Simulation summary

r²SCAN run on YAuSn (P63mc), neutral Y-on-Au antisite, 36-atom cell, from the pure elements finished: energy of formation = 2.56 eV